First-principles data

According to rev-vdW-DF2, H2* on hfac-precovered Rh(111) (1.9 hfac/nm²) (1.57 nm² cell, hfac: hexafluoroacetylacetonate) has a shortest adsorbate-to-substrate H–Rh bond distance of 1.69 Å and a H-H bond length of the adsorbed species of 0.92 Å.